{"formula": "BaInSn4", "sg": "Immm, no. 71", "xc": "r2SCAN", "bulk modulus [GPa]": 37}
{"formula": "LaIr5", "sg": "P6/mmm", "xc": "r2SCAN", "bulk modulus [GPa]": 240}
{"formula": "Sc6Zn5Sn", "sg": "Cmmm, no. 65", "xc": "r2SCAN", "bulk modulus [GPa]": 81}
{"formula": "Sc5Pt4Al", "sg": "P4/mmm, no. 123", "xc": "r2SCAN", "bulk modulus [GPa]": 126}
{"formula": "PrScSi", "sg": "I4/mmm", "xc": "r2SCAN", "bulk modulus [GPa]": 70}
{"formula": "Y3Ir2PtSn3", "sg": "P-62m", "xc": "r2SCAN", "bulk modulus [GPa]": 124}
{"formula": "Sc5Mn", "sg": "C2/m, no. 12", "xc": "r2SCAN", "bulk modulus [GPa]": 57}
{"formula": "AlAs3O9", "sg": "Cc, no. 9", "xc": "r2SCAN", "bulk modulus [GPa]": 61}
{"formula": "Pd6GaSb2", "sg": "P-62m, no. 189", "xc": "r2SCAN", "bulk modulus [GPa]": 145}
{"formula": "Hf2Pd2AlSb", "sg": "I-42d, no. 122", "xc": "r2SCAN", "bulk modulus [GPa]": 134}
{"formula": "Ba2GaSn3", "sg": "Cm", "xc": "r2SCAN", "bulk modulus [GPa]": 38}
{"formula": "Ca5CuGa4", "sg": "P4/mmm, no. 123", "xc": "r2SCAN", "bulk modulus [GPa]": 42}